DFT results

LaAlPbGe (space group P3m1, trigonal) was studied in DFT (PBEsol), where its calculated VBM–CBM gap equals 0.00 eV.

Within PBEsol+DMFT, a PbMn2O6(11-20) slab (space group P-31m, trigonal) (film 4.9 angstroms in thickness) (remark: not the ground state) is found to have a max. long-lived d moment (PM state) of 1.904 Bohr magnetons and a largest instantaneous d-shell magnetic moment of 2.384 Bohr magnetons.